Simulation summary

Crystal, Symmetry, Method, Result
C2H8Cl6CuNZr, P21/c, r2SCAN+rVV10, absolute value of eQV_zz/h at the copper nucleus 10.8 MHz; frequency of the uppermost Cu NQR line 5.88 MHz; Zr-site V_zz -5.09 ×10²¹ V/m²; Zr quadrupolar asymmetry parameter η_Q 0.18; absolute value of eQV_zz/h at the zirconium nucleus 21.6 MHz; frequency of the uppermost Zr NQR line 6.45 MHz
cobalt gallium germanide (CoGaGe), F-43m, DFT-r2SCAN, mean Bader atomic volume of cobalt 13.2 Å³; mean Bader atomic volume of gallium 13.7 Å³; mean Bader atomic volume of germanium 16.7 Å³
YPd3, P63/mmc, DFT-r2SCAN, mean imaginary part of the interband dielectric function from 800 to 2500 nm 22
ε-thulium sesquisulfide, -, DFT-r2SCAN, bulk modulus 82 GPa
strontium magnesium gold germanide (Sr2MgAu3Ge4), P-4m2, DFT-r2SCAN, Fermi-level DOS projected onto Sr 4d orbitals (per eV per Sr atom) 0.24; Fermi-level DOS projected onto Au 5d orbitals (per eV per Au atom) 0.12; Fermi-level DOS projected onto Ge 4s orbitals (per eV per Ge atom) 0.051; Fermi-level DOS projected onto Ge 4p orbitals (per eV per Ge atom) 0.49
VCoNiZn intermetallic, F-43m, DFT-r2SCAN, ΔH_f -0.2 eV per atom
CaLaCuAu intermetallic, F-43m, DFT-r2SCAN, mean Bader atomic volume of calcium 14.3 Å³; mean Bader atomic volume of lanthanum 23.4 Å³; mean Bader atomic volume of copper 25.8 Å³; mean Bader atomic volume of gold 33.3 Å³
ScZrRuZn intermetallic, P4mm, DFT-r2SCAN, average Bader charge of Sc 1.50 e; average Bader charge of Zr 1.42 e; average Bader charge of Ru -1.79 e; average Bader charge of Zn -1.14 e